First-principles data

When O-vacancy defect near the interface of an amorphous La$_{2}$O$_{3}$ film on amorphous SiO$_{2}$ (4-coordinated site (all La) in amorphous La$_{2}$O$_{3}$, 1.5 Å away from interface 2) is calculated with hybrid DFT (HSE06) (remark: one site in one model; a lower electronic state wasn't relaxed; a nearby site is lower; a lower state of another sort isn't counted; not converged with the cell's size; a lower structure may be missing; this method missed its lab check), the effective Hubbard correlation energy U of the defect at charge +1 is 0.15 eV. We ran binary-encounter-Bethe (BEB) theory on Hartree-Fock orbitals with an ωB97M-V threshold on gaseous AlMe3(py) (name: trimethyl(pyridine)aluminium) (remark: this method missed its lab check) and found that its maximum total electron-impact ionization cross section is 24.0 Å². We ran r2SCAN+rVV10 on an isolated Cu adatom on Al(111) with 25% Ta in the top layer (remark: the added element's arrangement is assumed) and found that its adatom–Al bond length (shortest) at the lowest-barrier diffusion transition state is 2.33 Å, its h$_{TS}$ of the easiest hop (zero at the clean surface's outermost atom) is 1.62 Å and its absolute value of the Hirshfeld-projected spin moment on the adatom, easiest-hop TS is 0.00 μB. We ran harmonic transition-state theory on optB88-vdW//rev-vdW-DF2 on the reaction RuOF4* → RuF4* + O* on Ru(0001) precovered with 5.9 CH3 per nm² (1.02 nm² cell) (remark: the same calculation in rev-vdW-DF2 missed its lab check on clean surfaces' barriers; may be too fast, as any rise to the separated fragments isn't counted) and found that its log10 of the rate constant of the forward reaction in s⁻¹ at 200 °C is 11.2, its log10 of the rate constant of the forward reaction in s⁻¹ at 300 °C is 11.5 and its log10 of the rate constant of the forward reaction in s⁻¹ at 400 °C is 11.7. When a gallium-site vacancy next to tin at the gallium position in cubic GaAs (total magnetic moment 1 μB for q = -1 and 0 μB for q = -2) is calculated with HISS, the mass-weighted structural difference ΔQ = (Σ m$_{i}$ ΔR_i²)^½ between charge states -1 and -2 is 3.80 amu^½ Å and the largest shift in atomic position between the relaxed -1 and -2 charge states is 0.30 Å. When a loss peak (mostly the O-H stretch of hydrogen-bonded OH bonded to Ga and In) in the infrared difference spectrum (after less before, reacting groups only, field normal to the surface, 20 cm-1 line width) of the step O-H* + O-SiH2(NHtBu)* → (O)2SiH2* + tBuNH2 (earlier: SiH2(NHtBu)2 binds at O-H and loses NHtBu as tBuNH2) on a-InGaZnO$_{4}$ terminated by OH at an areal density of 6.9 nm⁻² (1.2 nm² surface cell) is calculated with r2SCAN+rVV10 (remark: such values missed their lab check in r2SCAN+rVV10; one small patch, and a learned potential made the glass; the product may have lower forms), the vibrational frequency in the harmonic approximation is 3205 1/cm. When the band of the symmetric C-H stretch of CH2 bonded to C and N (one mode per cell) at the reacting site after the step O-H* + (O)2Hf(NEtMe)2* → (O)3Hf(NEtMe)* + HNEtMe (earlier: Hf(NEtMe)4 binds at O-H and loses NEtMe as HNEtMe, then the grafted group loses NEtMe as HNEtMe to another O-H) on a-SiO$_{2}$ terminated by OH at an areal density of 4.1 nm⁻² (1.5 nm² surface cell) is calculated with r2SCAN+rVV10 (remark: such values missed their lab check in r2SCAN+rVV10; one small patch, and a learned potential made the glass; the product may have lower forms), the vibrational frequency in the harmonic approximation is 2968 1/cm, the Morse-corrected vibrational frequency is 2832 1/cm and the harmonic frequency with H replaced by D is 2162 1/cm. When the reaction Si-OH + H2S → Si-SH + H2O of one molecule with one Si-OH bond in amorphous SiO$_{2}$ containing one OH for every six silicon atoms (simulated as Si$_{36}$O$_{75}$H$_{6}$) (at one 1.61 Å bond picked for a low transition state, with the attacked Si bonded to 4 O, and the leaving O to 1 H and 1 Si at an angle of 125° to the bond, at the transition state) is calculated with r2SCAN+rVV10 (remark: the glass is a bond-switching model; the highest of 2 saddles), the ν$_{imag}$ (rest of the glass frozen) is 395 1/cm, the Si–O distance for the scissile bond (attacked to departing atom) is 1.74 Å, the internuclear distance r between the attacked silicon and the sulfur of the attacking molecule is 2.66 Å, the d(S_molecule–H_transferred) is 1.81 Å and the O(leaving)–H(transferred) distance is 1.08 Å.